compound  case  functional  remark  result
bare Si(100), with buckled dimers (p(2×2))  Si atom (bonded to 3 H and N; one of 3 alike) of intact adsorbed trisilylamine, coverage 0.85 per nm²  PBEsol ΔSCF on r2SCAN+rVV10 geometries  its lab check passed, but had no case like this; at best metastable, as a reacted form is lower  core-level Si 2p3/2 binding energy (from the vacuum level of the adsorbate-free surface, calibrated to one measured line) 106.50 eV; core-level Si 2p3/2 binding-energy shift (relative to the substrate's own line) 2.16 eV
dehydrated amorphous SiO2 with strained, exposed Si sites and 1.4 free OH/nm²  surface Si atom (bonded to 4 O, and to O of the adsorbate; 1.0 Å below the adsorbate-free surface's top heavy atom) beside intact adsorbed AlMe2(OiPr), 0.69 nm⁻² coverage  PBEsol ΔSCF on r2SCAN+rVV10 geometries  its lab check passed, but had no case like this; one small patch, and a learned potential made the glass; the surface is metastable, as it has a lower form; at best metastable, as a reacted form is lower  core-level Si 2p3/2 binding energy (from the vacuum level of the adsorbate-free surface, calibrated to one measured line) 108.79 eV; core-level Si 2p3/2 binding-energy shift (relative to the substrate's own line) 0.22 eV
bare CoSi2(111), ending in a Si-Co-Si trilayer  Si atom (in Cl2Si; bonded to 2 Cl, and to Co and Si of the surface) of reacted SiHCl3 (split into Cl2Si (on Co and Si), H (on Si) and Cl (on Co and Si)), coverage 0.91 per nm²  RPBE ΔSCF on r2SCAN+rVV10 geometries  its lab check passed, but had no case like this; other products may be lower  core-level Si 2p3/2 binding energy (from the Fermi level, calibrated to one measured line) 101.20 eV; core-level Si 2p3/2 binding-energy shift (relative to the substrate's own line) 1.70 eV